First-principles data

| compound | symmetry | functional | calculated energy gap [eV] |
|---|---|---|---|
| CuMo | Pmma, no. 51 | v2-sregTM | 0.0 |
| AlCuZnHf | F4̄3m, no. 216 | LDA | 0.0 |